DFT results

With transition-state theory on r2SCAN+rVV10 (no better than guessing on published processes), we obtain for the initial uptake of bis(ethylcyclopentadienyl)ruthenium after the inhibitor (dimethylamino)trimethylsilane (100 Pa; a layer with a one-molecule gap in each cell wherever it stays, which leaves SiOCH with none) on clean Co(0001) vs. methylated amorphous SiO<sub>2</sub> as a proxy for SiOCH, with Si-CH<sub>3</sub> and OH densities of 2.8 and 1.4 nm⁻² (under 10 Pa of precursor) (remark: this method missed its lab check on sticking probabilities; first steps on ideal surfaces, not a film's selectivity; one patch of a glass that a learned potential made; the slab may have a lower form; this approach missed its lab check on selectivity; uptake on Co(0001) is rough; uptake on SiOCH may be too high) a log10 of the Co(0001)/SiOCH uptake rate ratio at 250 °C of 16.1 and a log10 of the Co(0001)/SiOCH uptake rate ratio at 350 °C of 11.8.